Computed values

| compound | symmetry | functional | heat of formation [eV per atom] |
|---|---|---|---|
| AgBa2O4 | No. 139 | r2SCANh | -1.71 |
| Al2As3Ga | No. 186 | r2SCAN+rVV10 | -0.55 |
| Ba7Cd2Hf4O21Zn4 | No. 12 | r2SCAN meta-GGA | -2.80 |
| Bi2Sn2Te3 | No. 166 | r2SCAN+rVV10 | -0.17 |
| Nb2MoSe | P4mm | r2SCAN meta-GGA | -0.44 |
| O7Sc7Y | No. 216 | r2SCAN meta-GGA | -2.90 |
| Bi2K3Na3 | No. 129 | r2SCAN+rVV10 | -0.53 |
| AgO2Pb | No. 166 | r2SCAN meta-GGA | -0.66 |